Calculated properties

Nb$_{2}$PtRh [#139]
functional: r2SCAN
calculated E$_{g}$^SOC: 0.00 eV

Br$_{5}$KU [#15]
functional: r²SCAN+U
electron density-of-states effective mass: 18 m0
electron effective density of states (Nc) at 300 K: 1.9e+21 cm^-3
splitting between the lowest CB and the next like-spin CB: 0.23 eV
hole mass: 18 m0
hole density-of-states effective mass: 8.9 m0
effective density of states in the valence band at 300 K: 6.7e+20 cm^-3

Br$_{6}$Mn$_{2}$Pb [#12]
functional: r²SCAN+U+rVV10
d$_{NN}$(Mn–Br): 2.69 Å
d$_{NN}$(Pb–Br): 3.00 Å

FeLi$_{4}$O$_{6}$Si [#5]
functional: r²SCAN+U
ΔE$_{f}$: -2.29 eV/atom